{"formula": "Mo3OS5", "sg": "Cm", "xc": "r²SCAN", "bulk modulus [GPa]": 43}
{"formula": "Co4Ni16OsPt19", "sg": "I4/m", "xc": "r²SCAN", "density ρ [g/cm^3]": 16.00, "formation energy with respect to competing phases [meV atom⁻¹]": 23, "cohesive energy (E_coh) [eV/atom]": 5.34, "density of states at the Fermi level [per eV per atom]": 0.89}
{"formula": "Rb2CaHgF6", "sg": "R3", "xc": "HSE06", "theoretical band gap [eV]": 5.21}
{"formula": "Er4Mg7Ge6(100) slab", "sg": "C2/m", "xc": "r²SCAN", "surface energy [J/m²]": 0.88}
{"formula": "Zr2RuPd2", "sg": "I4/mmm", "xc": "r²SCAN", "volume per atom [Å3/atom]": 17.2}
{"formula": "MgPtGa2", "sg": "Cmcm", "xc": "r²SCAN", "bulk modulus [GPa]": 106}
{"formula": "Na2InGaGe4N8", "sg": "Pc", "xc": "r2SCAN+rVV10", "bulk modulus [GPa]": 157}
{"formula": "CaTa2O6", "sg": "Pnma", "case": "carriers: electrons", "xc": "HSE06 with spin-orbit coupling where it matters, at 300 K", "n-type DOS effective mass m_d* at the HSE06 level [m0]": 2.02}
{"formula": "Cu4InGa11As8S8", "sg": "P-4m2", "xc": "HSE06 with spin-orbit coupling", "theoretical band gap [eV]": 1.18}
{"formula": "Zr3Ta2N4(10-15) slab", "sg": "P63/mmc", "xc": "r²SCAN", "work function [eV]": 3.67}
{"formula": "Ge3SiO8", "sg": "Cmmm", "xc": "r²SCAN", "self-trapping energy E_ST of a hole [eV]": 0.11, "hole polaron level above the VBM [eV]": 0.74}
{"formula": "In2Al2C(01-15) slab", "sg": "R-3m", "xc": "r²SCAN", "surface energy [J/m²]": 0.46}
{"formula": "CuZn2CoS4", "sg": "I-42m", "xc": "HSE06", "theoretical band gap [eV]": 0.00}
{"formula": "CdSn4Se5", "sg": "P3m1", "xc": "r2SCAN+rVV10", "net magnetization [Bohr magnetons per atom]": 0.00}
{"formula": "V4Re2Si4O25", "sg": "P-1", "xc": "r2SCAN+rVV10", "volume per atom [Å3/atom]": 14.8}
{"formula": "molybdic oxide", "sg": "Pmc21", "xc": "HSE06", "theoretical band gap [eV]": 3.09, "measured": "MoO3 (Pnma): band gap = 2.9 eV (crystalline)"}